Computed values

Crystal	Symmetry	System	Theory	Gold quadrupole splitting Δ [mm/s]
cubic GaAuPdTi	F$\bar{4}$3m	197Au Mössbauer spectrum	r2SCAN meta-GGA	0.00